Computed values

With r2SCAN+rVV10 shifted to the HSE06 gap, we obtain for monoclinic Rb$_6$I$_3$Br$_2$Cl [C2/m, No. 12] a threshold energy for direct absorption of 1 per micrometer of 4.92 eV, a calculated excess of the optical onset over the energy gap of 0.05 eV, a threshold energy for direct absorption of 10 per micrometer of 6.00 eV, an α$_{direct}$ at λ = 589 nm of 0.00 per μm and a limiting efficiency of a 0.5-micrometre-thick solar cell based on the direct absorption spectrum of 0.0 %.
Calculations on trigonal LiPbPuCl$_6$ [P-31c, No. 163] with r2SCAN+rVV10 shifted to the HSE06 gap yield a threshold energy for direct absorption of 1 per micrometer of 3.83 eV, a calculated excess of the optical onset over the energy gap of 0.30 eV, a threshold energy for direct absorption of 10 per micrometer of 5.62 eV, an α$_{direct}$ at λ = 589 nm of 0.00 per μm and a limiting efficiency of a 0.5-micrometre-thick solar cell based on the direct absorption spectrum of 0.3 %.
With r2SCAN+U+rVV10 shifted to the HSE06 gap, we obtain for monoclinic Ni$_5$(TeO$_3$)$_4$Br$_2$ [C2/c, No. 15] a threshold energy for direct absorption of 1 per micrometer of 4.20 eV, a calculated excess of the optical onset over the energy gap of 0.26 eV, a threshold energy for direct absorption of 10 per micrometer of 4.52 eV, an α$_{direct}$ at λ = 589 nm of 0.00 per μm and a limiting efficiency of a 0.5-micrometre-thick solar cell based on the direct absorption spectrum of 0.0 %.
Calculations on Ca2Gd2NiMnO8 [Cm] with r2SCAN+U shifted to the HSE06 gap yield a threshold energy for direct absorption of 1 per micrometer of 2.86 eV, a calculated excess of the optical onset over the energy gap of 0.06 eV, a threshold energy for direct absorption of 10 per micrometer of 3.09 eV, an α$_{direct}$ at λ = 589 nm of 0.00 per μm and a limiting efficiency of a 0.5-micrometre-thick solar cell based on the direct absorption spectrum of 6.2 %.
With r2SCAN+rVV10 shifted to the HSE06 gap, we obtain for monoclinic BaGa$_2$HfCl$_8$ [P2/m, No. 10] a threshold energy for direct absorption of 1 per micrometer of 3.75 eV, a calculated excess of the optical onset over the energy gap of 0.31 eV, a threshold energy for direct absorption of 10 per micrometer of 3.84 eV, an α$_{direct}$ at λ = 589 nm of 0.00 per μm and a limiting efficiency of a 0.5-micrometre-thick solar cell based on the direct absorption spectrum of 0.4 %.
Calculations on kröhnkite-type Na$_2$Fe(SO$_4$)$_2$·2H$_2$O with r2SCAN+U shifted to the HSE06 gap yield a threshold energy for direct absorption of 1 per micrometer of 5.82 eV, a calculated excess of the optical onset over the energy gap of 1.49 eV, a threshold energy for direct absorption of 10 per micrometer of 6.35 eV, an α$_{direct}$ at λ = 589 nm of 0.00 per μm and a limiting efficiency of a 0.5-micrometre-thick solar cell based on the direct absorption spectrum of 0.0 %.
Calculations on monoclinic PbHgCl$_4$ [C2/c, No. 15] with r2SCAN+rVV10 shifted to the HSE06 gap yield a threshold energy for direct absorption of 1 per micrometer of 4.11 eV, a calculated excess of the optical onset over the energy gap of 0.26 eV, a threshold energy for direct absorption of 10 per micrometer of 4.21 eV, an α$_{direct}$ at λ = 589 nm of 0.00 per μm and a limiting efficiency of a 0.5-micrometre-thick solar cell based on the direct absorption spectrum of 0.0 %.
With r2SCAN shifted to the HSE06 gap with spin–orbit coupling, we obtain for rhombohedral AuTaF$_6$ [R-3, No. 148] a threshold energy for direct absorption of 1 per micrometer of 3.69 eV, a calculated excess of the optical onset over the energy gap of 0.39 eV, a threshold energy for direct absorption of 10 per micrometer of 4.01 eV, an α$_{direct}$ at λ = 589 nm of 0.00 per μm and a limiting efficiency of a 0.5-micrometre-thick solar cell based on the direct absorption spectrum of 0.7 %.
With r2SCAN+U shifted to the HSE06 gap, we obtain for trigonal NaCaCeF$_6$ [P3, No. 143] a threshold energy for direct absorption of 1 per micrometer of 5.52 eV, a calculated excess of the optical onset over the energy gap of 0.69 eV, a threshold energy for direct absorption of 10 per micrometer of 9.36 eV, an α$_{direct}$ at λ = 589 nm of 0.00 per μm and a limiting efficiency of a 0.5-micrometre-thick solar cell based on the direct absorption spectrum of 0.0 %.
With r2SCAN+rVV10 shifted to the HSE06 gap, we obtain for RbTl2TaSe4 [I-42m] a threshold energy for direct absorption of 1 per micrometer of 3.11 eV, a calculated excess of the optical onset over the energy gap of 0.21 eV, a threshold energy for direct absorption of 10 per micrometer of 3.31 eV, an α$_{direct}$ at λ = 589 nm of 0.00 per μm and a limiting efficiency of a 0.5-micrometre-thick solar cell based on the direct absorption spectrum of 3.4 %.
With r2SCAN shifted to the HSE06 gap with spin–orbit coupling, we obtain for Rb2SrI3Br [Immm] a threshold energy for direct absorption of 1 per micrometer of 4.46 eV, a calculated excess of the optical onset over the energy gap of 0.09 eV, a threshold energy for direct absorption of 10 per micrometer of 5.30 eV, an α$_{direct}$ at λ = 589 nm of 0.00 per μm and a limiting efficiency of a 0.5-micrometre-thick solar cell based on the direct absorption spectrum of 0.0 %.
With r2SCAN+U shifted to the HSE06 gap, we obtain for K3MoF7 [Cm] a threshold energy for direct absorption of 1 per micrometer of 5.18 eV, a calculated excess of the optical onset over the energy gap of 1.30 eV, a threshold energy for direct absorption of 10 per micrometer of 7.23 eV, an α$_{direct}$ at λ = 589 nm of 0.00 per μm and a limiting efficiency of a 0.5-micrometre-thick solar cell based on the direct absorption spectrum of 0.0 %.
Calculations on rhombohedral Li$_7$PuO$_6$ [R3, No. 146] with r2SCAN shifted to the HSE06 gap yield a threshold energy for direct absorption of 1 per micrometer of 3.75 eV, a calculated excess of the optical onset over the energy gap of 0.69 eV, a threshold energy for direct absorption of 10 per micrometer of 5.27 eV, an α$_{direct}$ at λ = 589 nm of 0.00 per μm and a limiting efficiency of a 0.5-micrometre-thick solar cell based on the direct absorption spectrum of 1.4 %.
Calculations on monoclinic KZnBr$_3$·2H$_2$O [P2$_1$/c, No. 14] with r2SCAN shifted to the HSE06 gap yield a threshold energy for direct absorption of 1 per micrometer of 5.17 eV, a calculated excess of the optical onset over the energy gap of 0.04 eV, a threshold energy for direct absorption of 10 per micrometer of 5.89 eV, an α$_{direct}$ at λ = 589 nm of 0.00 per μm and a limiting efficiency of a 0.5-micrometre-thick solar cell based on the direct absorption spectrum of 0.0 %.
Calculations on monoclinic Zn$_3$Mn$_2$Si$_4$O$_{14}$ [C2/c, No. 15] with r2SCAN+U shifted to the HSE06 gap yield a threshold energy for direct absorption of 1 per micrometer of 3.66 eV, a calculated excess of the optical onset over the energy gap of 0.14 eV, a threshold energy for direct absorption of 10 per micrometer of 4.98 eV, an α$_{direct}$ at λ = 589 nm of 0.00 per μm and a limiting efficiency of a 0.5-micrometre-thick solar cell based on the direct absorption spectrum of 0.7 %.
With r2SCAN shifted to the HSE06 gap, we obtain for CuGeO3 [P21/c] a threshold energy for direct absorption of 1 per micrometer of 3.37 eV, a calculated excess of the optical onset over the energy gap of 0.00 eV, a threshold energy for direct absorption of 10 per micrometer of 3.39 eV, an α$_{direct}$ at λ = 589 nm of 0.00 per μm and a limiting efficiency of a 0.5-micrometre-thick solar cell based on the direct absorption spectrum of 1.6 %.
Calculations on tetragonal zinc gallium sulfide [P-42m, No. 111] with r2SCAN shifted to the HSE06 gap yield a threshold energy for direct absorption of 1 per micrometer of 3.24 eV, a calculated excess of the optical onset over the energy gap of 0.07 eV, a threshold energy for direct absorption of 10 per micrometer of 4.19 eV, an α$_{direct}$ at λ = 589 nm of 0.00 per μm and a limiting efficiency of a 0.5-micrometre-thick solar cell based on the direct absorption spectrum of 2.5 %.
With r2SCAN shifted to the HSE06 gap, we obtain for trigonal CaMgZnF$_6$ [P-31c, No. 163] a threshold energy for direct absorption of 1 per micrometer of 9.03 eV, a calculated excess of the optical onset over the energy gap of 0.94 eV, a threshold energy for direct absorption of 10 per micrometer of 9.51 eV, an α$_{direct}$ at λ = 589 nm of 0.00 per μm and a limiting efficiency of a 0.5-micrometre-thick solar cell based on the direct absorption spectrum of 0.0 %.
With r2SCAN+rVV10 shifted to the HSE06 gap, we obtain for orthorhombic Cs$_5$ScO$_4$ [Pmmn, No. 59] a threshold energy for direct absorption of 1 per micrometer of 3.98 eV, a calculated excess of the optical onset over the energy gap of 1.04 eV, a threshold energy for direct absorption of 10 per micrometer of 4.70 eV, an α$_{direct}$ at λ = 589 nm of 0.00 per μm and a limiting efficiency of a 0.5-micrometre-thick solar cell based on the direct absorption spectrum of 0.3 %.
With r2SCAN shifted to the HSE06 gap, we obtain for matlockite-type strontium chloride fluoride [P4/nmm, No. 129] a threshold energy for direct absorption of 1 per micrometer of 7.89 eV, a calculated excess of the optical onset over the energy gap of 0.52 eV, a threshold energy for direct absorption of 10 per micrometer of 8.31 eV, an α$_{direct}$ at λ = 589 nm of 0.00 per μm and a limiting efficiency of a 0.5-micrometre-thick solar cell based on the direct absorption spectrum of 0.0 %.
Calculations on Cs2WOF5 [I4mm] with r2SCAN+U shifted to the HSE06 gap yield a threshold energy for direct absorption of 1 per micrometer of 6.21 eV, a calculated excess of the optical onset over the energy gap of 3.06 eV, a threshold energy for direct absorption of 10 per micrometer of 6.24 eV, an α$_{direct}$ at λ = 589 nm of 0.00 per μm and a limiting efficiency of a 0.5-micrometre-thick solar cell based on the direct absorption spectrum of 0.1 %.
With r2SCAN+rVV10 shifted to the HSE06 gap, we obtain for RbLiThS3 [Cmcm] a threshold energy for direct absorption of 1 per micrometer of 4.02 eV, a calculated excess of the optical onset over the energy gap of 0.27 eV, a threshold energy for direct absorption of 10 per micrometer of 4.25 eV, an α$_{direct}$ at λ = 589 nm of 0.00 per μm and a limiting efficiency of a 0.5-micrometre-thick solar cell based on the direct absorption spectrum of 0.0 %.
With r2SCAN+U+rVV10 shifted to the HSE06 gap, we obtain for hexagonal FrVBr$_3$ [P6$_3$/mmc, No. 194] a threshold energy for direct absorption of 1 per micrometer of 4.30 eV, a calculated excess of the optical onset over the energy gap of 0.21 eV, a threshold energy for direct absorption of 10 per micrometer of 5.24 eV, an α$_{direct}$ at λ = 589 nm of 0.00 per μm and a limiting efficiency of a 0.5-micrometre-thick solar cell based on the direct absorption spectrum of 0.0 %.
Calculations on trigonal TmMgInBr$_6$ [P-31c, No. 163] with r2SCAN+rVV10 shifted to the HSE06 gap (remark: 4f levels left out) yield a threshold energy for direct absorption of 1 per micrometer of 4.11 eV, a calculated excess of the optical onset over the energy gap of 0.24 eV, a threshold energy for direct absorption of 10 per micrometer of 4.25 eV, an α$_{direct}$ at λ = 589 nm of 0.00 per μm and a limiting efficiency of a 0.5-micrometre-thick solar cell based on the direct absorption spectrum of 0.0 %.